Calculated properties

| formula | symmetry | system | theory | remark | result |
|---|---|---|---|---|---|
| Fe$_{2}$Co$_{3}$Pt | P$\bar{3}$m1, No. 164 | neutral Co monovacancy (VCo) (11-fold site), calculated in a cell of 36 atoms | r2SCAN | - | mean outward shift of the defect site's first shell of neighbours -0.062 Å; largest shift of a host atom 0.119 Å |
| AgNiO2 | - | (100) film, about 10 Å thick (on the ordered crystal's own axes), with Se for the outermost O | HSE06 | doubtful: the k-mesh, or the interpolation on it, may be too coarse | largest spin moment on one atom 1.380 μB |